Simulation summary

r²SCAN predicts that KCoCl3 in P63/mmc has a largest spin moment on one atom of 2.620 μB.
PBEsol predicts that a (100)-oriented surface of V2AgO6 in P-1, #2 (13.8 Å thick) has a largest spin moment on one atom of 0.403 μB.
r²SCAN gives a neutral S vacancy (site 1 of 3) in VSnS3Te in P3m1 (24-atom cell) (remark: doubtful: the cell, or its vacuum, may be too small for this result) a largest spin moment on one atom of 1.671 μB.
r²SCAN predicts that a (11-20)-oriented surface of TlCrVI6 in P312, #149 (14.2 Å thick) has a largest spin moment on one atom of 3.336 μB.